First-principles data

formula; space group; method; E_form [eV atom⁻¹]
BC2N; No. 25; r²SCAN+rVV10; -0.51